crystal; space group; system; functional; remark; result
clean Si(001)-2×1; -; band of the symmetric Ge-H stretch of GeH3 bonded to Ge (one mode per cell) at the reacting site after the step GeH4(g) → GeH3* + H* (at neighbouring atoms of two dimers in one row (bare Ge and bare Ge)), 2.4 nm² cell; r2SCAN+rVV10; the product may have lower forms; "harmonic normal-mode frequency 2129 cm-1; anharmonicity-corrected wavenumber (Morse model) 2051 cm-1; harmonic vibrational frequency upon H-to-D isotopic substitution 1509 cm-1"
amorphous SiO2 with 4.1 OH per nm²; -; "reaction O-H* + Ru(acac)2(CO)2 → O-Ru(acac)(CO)2* + Hacac (Ru(acac)2(CO)2 = bis(acetylacetonato)dicarbonylruthenium) at a full inhibitor layer of bis(dimethylamino)dimethylsilane (bound by SiMe2(NMe2)2 + H* → SiC4H12N* + C2H7N; 2.1 per nm²), 1.45 nm² cell"; r2SCAN+rVV10; "not checked against measurements; a structure isn't fully relaxed; one patch of a glass that a learned potential made; the slab has a lower form; the top may be a constrained point on the way into the layer"; "TS energy relative to separated reactants 1.62 eV; increase in TS energy caused by the inhibitor, relative to the uninhibited surface, each at its best site 1.83 eV"
surface decomposition of MoOI₄* to MoOI₃* + I* on the Si termination of tetragonal-phase MoSi₂(112); -; -; harmonic transition-state theory on r2SCAN+rVV10//rev-vdW-DF2; "the same calculation in rev-vdW-DF2 missed its lab check on barriers; the surface itself rearranges"; "log10 of the forward rate coefficient in s⁻¹ at 200 °C 10.5; log10 of the forward rate coefficient in s⁻¹ at 300 °C 10.8; log10 of the forward rate coefficient in s⁻¹ at 400 °C 11.0"
low-density amorphous structure of InGaZnO₄ at 5.24 grams per cubic centimetre; -; "In atom (bonded to 6 O; to 5 O without the defect; 3.14 Å from the defect) at interstitial H (charge +1; as a hydroxyl; nearest metals In at 2.8 Å, Zn at 2.9 Å, In at 3.0 Å, Zn at 3.0 Å and In at 3.1 Å)"; r2SCAN meta-GGA; "such values missed their lab check, which had only other elements; a learned potential made the glass; includes a lasting rearrangement of the glass"; "QCC C_Q for In-115 -210 MHz; η (EFG) 0.83"
gaseous GeH2F2⁺; -; doublet, cation of: difluorogermane; ωB97X-D3(BJ); -; "max. Hirshfeld spin on any one H atom 0.64; unpaired spin population on each fluorine from Hirshfeld analysis 0.05"
pristine W(110); -; "reaction [C4H10O3P]H* + Mo(NtBu)2(NMe2)2 → [C4H10O3P]Mo(NtBu)2(NMe2)* + HNMe2 (Mo(NtBu)2(NMe2)2 = bis(tert-butylimido)bis(dimethylamido)molybdenum) at a full inhibitor layer of butylphosphonic acid (bound by BuPO3H2 → PC4H10O3* + ½ H2; 5.4 per nm²), at a gas pressure of 10 Pa, in a 1.48 nm² simulation cell"; transition-state theory on r2SCAN+rVV10; "not checked against measurements; from a constrained structure, not a true saddle; the final products' energy is unknown; with estimated vibrations"; "log10 of the net rate per site in s⁻¹ at 150 °C, ignoring competing reactions -62.2; log10 of the net rate per site in s⁻¹ at 250 °C, ignoring competing reactions -51.6; log10 of the net rate per site in s⁻¹ at 350 °C, ignoring competing reactions -44.4"
Sc at the [12̄10](101̄2) STGB in hcp Ru (tilt axis [12̄10], boundary plane (101̄2)); -; one impurity atom per 0.69 nm²; DFT (PBEsol); only its sign in r2SCAN was checked against measurements; Rice-Wang embrittlement energy per solute atom, signed negative for embrittlers and positive for cohesion enhancers, solute not redistributed after cleavage -0.34 eV
CoBr₂ + O⁻ channel of DEA to gaseous CoOBr₂; -; -; B2GP-PLYP-D3(BJ)//ωB97X-D3(BJ); not checked against measurements; thermochemical threshold at 0 K -0.23 eV
In-Ga-O in the amorphous phase (In:Ga at. ratio 1:5); -; "O atom (bonded to 1 In and 2 Ga; 3.42 Å from the defect) at interstitial H (charge -1; as H on metal; nearest metals Ga at 1.6 Å, Ga at 2.6 Å, Ga at 3.1 Å, Ga at 3.2 Å and Ga at 3.3 Å)"; HSE06 on r2SCAN geometries; "such values missed their lab check; a learned potential made the glass; usually not the lowest form at this charge"; nuclear quadrupole coupling constant C_Q of ¹⁷O 7.03 MHz
HfCl₄ adsorbed on a bare Cu₂O(111) slab; -; coverage 0.81 × 10¹⁴ cm⁻², molecular state; r2SCAN+rVV10; "partly dissociated, with a bond stretched by over 18%; the gap nearly closes, so it's sensitive to the cell and method; a bond of the surface opens"; "nonlocal dispersion contribution to the adsorption energy -0.65 eV; zero-point vibrational energy difference upon adsorption 0.03 eV; top harmonic vibrational wavenumber of the adsorbate 367 cm-1"
bare tetragonal SrTiO3(001), TiO2-ended; -; "etch step *OH + *OH → *O + H2O(g) (H2O forming from OH and a neighbouring OH; once the site has reacted with 2 HF), 1.21 nm² cell"; transition-state theory on RPBE//r2SCAN+rVV10; "not checked against measurements; the initial surface may have a lower form; the products lie above the transition state"; "log10 of the barrier-crossing rate constant in s⁻¹ at 25 °C 1.0; log10 of the barrier-crossing rate constant in s⁻¹ at 250 °C 6.1; log10 of the barrier-crossing rate constant in s⁻¹ at 600 °C 8.7"
neutral H atom interacting with a neutral Nb atom in vacuum; -; lowest state identified, spin-unrestricted SCF; scalar-relativistic r2SCAN; -; "expectation value of the total spin-squared operator S² at r = 0.05 Å 12; expectation value of the total spin-squared operator S² at r = 0.07 Å 12; expectation value of the total spin-squared operator S² at r = 0.1 Å 12; expectation value of the total spin-squared operator S² at r = 0.125 Å 12; expectation value of the total spin-squared operator S² at r = 0.15 Å 12; expectation value of the total spin-squared operator S² at r = 0.2 Å 12"
amorphous HfO2 with 6.7 OH per nm²; -; "bis(cyclopentadienyl)dimethylhafnium adsorbed on a full inhibitor layer of bis(dimethylamino)dimethylsilane (bound by SiMe2(NMe2)2 + H* → SiC4H12N* + C2H7N; 1.7 per nm²), less one molecule per cell,, 1.19 nm² cell"; transition-state theory on HSE06-D3(BJ)//r2SCAN+rVV10; "not checked against measurements; one patch of a glass that a learned potential made; with estimated vibrations"; "Arrhenius activation energy of molecular desorption at 250 °C 1.33 eV; decadic logarithm of the molecular desorption rate constant in s⁻¹ at 150 °C 1.9; decadic logarithm of the molecular desorption rate constant in s⁻¹ at 250 °C 5.0; decadic logarithm of the molecular desorption rate constant in s⁻¹ at 350 °C 7.0"
gas-phase dissociation hfac⁻ → CF3C(O)CHCO⁻ + CF3; -; parent molecule: the neutral radical of the hexafluoroacetylacetonato ligand; ωB97M-V//ωB97X-D3(BJ); not checked against measurements; fragmentation energy at 0 K 3.83 eV
aqueous HCl + Si(OH)₃(OGe(OH)₃) reaction that gives Si(OH)₄ + GeCl(OH)₃; -; 1 mol dm⁻³ in pure water, undissociated forms, no explicit solvent; r2SCAN-D4/SMD//B3LYP-D4; checked against only a few measurements; free-energy change ΔG from reactants to products at 25 °C -32.8 kJ/mol
orthorhombic GeAsSe; Pnna, #52; boron at an interstitial site (Bᵢ); DD-RSH-CAM; the guest may have taken a host atom's site; nearest-neighbor B-Se distance (charge state +1) 2.05 angstrom